Simulation summary

* Ba<sub>2</sub>O<sub>6</sub>SnZr in I4/mmm, No. 139, H at the O position, site fraction 1/18: PBEsol (remark: doubtful) substitution energy 5.45 eV
* CaCsP in P4/nmm, No. 129, K at the Ca position, site fraction 1/8: r2SCAN lattice constant a 5.117 Å, lattice constant c 8.133 Å, mean distance from the doped site to its 4 nearest neighbours 3.105 Å, change in volume per atom 1.751 %
* BiCdO<sub>3</sub> in R3, No. 146: LDA elastic constant C44 31.20 GPa, Poisson's ratio (Hill average) 0.359, longitudinal speed of sound in a polycrystal 4.373 km/s, transverse speed of sound in a polycrystal 2.053 km/s, elastic Debye temperature 284.4 K
* Cd<sub>6</sub>MgTe<sub>7</sub> in Imm2, No. 44: r2SCAN lattice constant a 4.633 Å, lattice constant b 32.39 Å, lattice constant c 6.536 Å